Ca2GaGeN [P21/m] | r²SCAN | crystallographic density Dx: 3.90 g/cc | signed distance to the hull of all other phases (positive above): -25 meV atom⁻¹ | E_coh per atom: 3.99 eV/atom